DFT results

Crystal  Symmetry  Functional  Remark  Result
CsV₃Se₂S  P2₁/m  r2SCAN+D4  -  highest magnetic moment on any atom 1.44 μ_B; magnetisation μ0M 0.00 T; modulus of the electron spin polarization P(EF) 0.00 %
Co3Mo8N12  P-31m  DFT-r2SCAN  the magnetic order is undecided  highest magnetic moment on any atom 2.28 μ_B; magnetisation μ0M 0.00 T; modulus of the electron spin polarization P(EF) 0.00 %; ferromagnetic stabilization energy relative to the lowest competing magnetic order -38 meV per magnetic atom
copper ruthenium oxide (Cu₂RuO₄)  P-1  DFT-r2SCAN  -  highest magnetic moment on any atom 1.05 μ_B; magnetisation μ0M 0.00 T; ferromagnetic stabilization energy relative to the lowest competing magnetic order -28 meV per magnetic atom
CoRhBi₂ intermetallic  Pmm2  vdW-DF-cx  -  highest magnetic moment on any atom 1.18 μ_B; magnetisation μ0M 0.00 T; modulus of the electron spin polarization P(EF) 0.00 %; ferromagnetic stabilization energy relative to the lowest competing magnetic order -18 meV per magnetic atom
manganese tantalum nitride (Mn₃TaN₄)  P-43m  DFT-r2SCAN  -  highest magnetic moment on any atom 3.48 μ_B; magnetisation μ0M 0.47 T; modulus of the electron spin polarization P(EF) 100 %; ferromagnetic stabilization energy relative to the lowest competing magnetic order -313 meV per magnetic atom
tungsten manganese cobalt boride (W₂MnCoB₂)  Pmc2₁  DFT-r2SCAN  -  highest magnetic moment on any atom 2.30 μ_B; magnetisation μ0M 0.00 T; modulus of the electron spin polarization P(EF) 0.00 %; ferromagnetic stabilization energy relative to the lowest competing magnetic order -15.7 meV per magnetic atom
YScVN3  P3m1  DFT-r2SCAN  -  highest magnetic moment on any atom 1.27 μ_B; magnetisation μ0M 0.00 T; modulus of the electron spin polarization P(EF) 0.00 %; ferromagnetic stabilization energy relative to the lowest competing magnetic order -84 meV per magnetic atom
tin iridium oxide (SnIr₂O₇)  Cmc2₁  r2SCAN+rVV10  -  highest magnetic moment on any atom 0.62 μ_B; magnetisation μ0M 0.00 T; modulus of the electron spin polarization P(EF) 75 %
beryllium vanadium nitride (BeV₃N₄)  P6₃mc  DFT-r2SCAN  the magnetic order is undecided  highest magnetic moment on any atom 0.75 μ_B; magnetisation μ0M 0.18 T; modulus of the electron spin polarization P(EF) 86 %
FeInHf2O6  P21/c  r2SCAN+U  the magnetic order is undecided  highest magnetic moment on any atom 3.37 μ_B; magnetisation μ0M 0.34 T; ferromagnetic stabilization energy relative to the lowest competing magnetic order 0.0 meV per magnetic atom
Ru₂VO₄F₂  Cmmm  r2SCAN+U  the magnetic order is undecided  highest magnetic moment on any atom 1.58 μ_B; magnetisation μ0M 0.00 T; modulus of the electron spin polarization P(EF) 0.00 %; ferromagnetic stabilization energy relative to the lowest competing magnetic order -3 meV per magnetic atom
Mn₂Ru₃Sn intermetallic  P-3m1  DFT-r2SCAN  -  highest magnetic moment on any atom 3.56 μ_B; magnetisation μ0M 0.00 T; modulus of the electron spin polarization P(EF) 0.00 %; ferromagnetic stabilization energy relative to the lowest competing magnetic order -13 meV per magnetic atom